Simulation summary

[RPBE//rev-vdW-DF2] decomposition of surface-bound CH3C(CH2)CH3 to surface-bound CH3C(CH2)CH2 and hydrogen adatom on Ru(10-11): activation barrier from the adsorbed reactant = 0.35 eV, energy of the transition state relative to the gas-phase reactant = 0.00 eV
[PBE0-D3(BJ)//ωB97X-D3(BJ)] MnI(CO)4 → MnI(CO)3 + CO (gas phase) (remark: not checked against measurements; a ground state's spin is unsure): bond dissociation energy at 0 K = 1.29 eV
[HSE06 on r2SCAN geometries] amorphous InGaZnO4 cooled from the melt at 270 K/ps, Zn atom (bonded to 4 O; 3.28 Å from the defect) at an O vacancy (charge +2; the missing O was bonded to 1 In, 1 Ga and 1 Zn; nearest metals In at 2.6 Å, Zn at 2.7 Å, Zn at 2.8 Å, Ga at 2.9 Å and In at 3.1 Å) (remark: such values missed their lab check; a learned potential made the glass; includes a lasting rearrangement of the glass): quadrupole coupling C_Q of ⁶⁷Zn = 33.7 MHz
[RPBE on rescaled rev-vdW-DF2 geometries] CoSi(100) slab with one In atom substituted at the Si site 0.6 Å below its Co/Si-terminated surface, In moves off-site on relaxation (remark: the same calculation in rev-vdW-DF2 missed its lab check on pure metals): segregation energy (from the like site 4.4 Å deep, negative if this site is favored) = -1.52 eV
[r2SCAN+rVV10] InMe3 adsorbed on Si(100)-(2×1), with one Cl on each dimer atom, coverage 0.85 × 10¹⁴ cm⁻², molecular state (remark: at best metastable, as a reacted form is lower in r2SCAN+rVV10): deformation energy of the surface = 0.01 eV, deformation energy of the adsorbate = 0.00 eV, interaction energy of the deformed adsorbate and surface = -0.43 eV, nonlocal dispersion term of the adsorption energy = -0.26 eV
[HSE06] V_O in a-In-Ga-O (In:Ga = 2:1), independent structural model 6 with 180 atoms (remark: a learned potential made the glass; not checked against measurements; the RPA puts such levels lower in energy; corrected for the glass's own relaxation): transition level below conduction band (+2/0, between each charge's most stable site) = -0.47 eV
[r2SCAN-D4//ωB97X-D3(BJ)] the gas-phase dissociative electron attachment e⁻ + RhH(PF3)2 → Rh(PF3)2⁻ + H (remark: not checked against measurements): thermochemical threshold energy at 0 K = 0.23 eV
[r2SCAN+rVV10//rev-vdW-DF2] the reaction Ta(C2H5)Br4* + H* → TaBr4* + C2H6* on Al-terminated Al3Ta(110) (remark: the same calculation in rev-vdW-DF2 missed its lab check; a lower minimum lies just before the saddle): activation barrier from the separately adsorbed reactants = 0.42 eV
[transition-state theory on PBEsol with r2SCAN+rVV10's prefactor] single Ru adatom on the W_0.75Cu_0.25 top layer of W(110) (remark: not checked against measurements; the added element's arrangement is assumed; the prefactor is assumed, and may be tenfold off): rate per path of exchange with a surface atom (25 °C) = 2.5e-06 s⁻¹, rate per path of exchange with a surface atom (100 °C) = 0.010 s⁻¹, rate per path of exchange with a surface atom (250 °C) = 130 s⁻¹, rate per path of exchange with a surface atom (400 °C) = 26000 s⁻¹
[r2SCAN+rVV10] substrate-free 1L 2H-WS2 containing an intralayer Fe interstitial (remark: the same atoms are lower as another defect; not checked against measurements): binding energy of the free neutral atom to the sheet (positive if bound) = -1.10 eV
[r2SCAN] amorphous HfO2 with 6.7 OH per nm², then modified (OH replaced by F: 0.8 per nm²), recoil ejection of F from the surface, outward normal impulse on an outermost fluorine atom bound to 1 surface hafnium atom, 1.19 nm² simulation cell at 0 K (remark: a learned potential made the glass): length of its F-Hf bond to the surface (before the kick) = 1.97 Å, Bader charge of the kicked F (before the kick) = -0.74 e, mean Bader charge of the Hf bonded to it (before the kick) = 2.67 e
[B2GP-PLYP-D3(BJ)//ωB97X-D3(BJ)] gaseous Si(OEt)2, name: diethoxosilicon (remark: not checked against measurements; more diffuse functions might bind the anion more; the ion is at best metastable): adiabatic electron affinity = -0.27 eV, anion vertical detachment energy = 0.07 eV
[CCSD(T)//ωB97X-D3(BJ)] PtBr + O⁻ channel of DEA to gaseous PtOBr (remark: not checked against measurements; some of this molecule's thresholds have a large triples correction; a ground state's spin is unsure): thermochemical threshold energy at 0 K = 2.59 eV
[r2SCAN] TiPt8 (I4/mmm), r2SCAN structure: ballistic conductance per area (across the (001) plane) = 1.03 ×10¹⁵ S/m², ballistic conductance per area (across the (100) plane) = 0.956 ×10¹⁵ S/m², ballistic conductance per area (across the (110) plane) = 0.948 ×10¹⁵ S/m², ballistic conductance per area (across the (101) plane) = 1.03 ×10¹⁵ S/m², ballistic conductance per area (across the (111) plane) = 1.02 ×10¹⁵ S/m²
[CCSD(T)//ωB97X-D3(BJ)] the gas-phase dissociative electron attachment e⁻ + NEt3 → CH3CHN(CH2CH3)2 + H⁻, parent molecule: triethylamine (remark: not checked against measurements): thermochemical threshold energy at 0 K = 3.11 eV
[one-shot HSE06 on r2SCAN+rVV10 orbitals and geometries] a free-standing (111) film of 5 cation layers cut from polar orthorhombic (Pca21) ZrO2, polar axis c, at +3% biaxial strain, bare (remark: not checked against measurements): energy of the equally strained crystal that it was cut from relative to the bulk monoclinic (P21/c) phase without strain = 122.0 meV per cation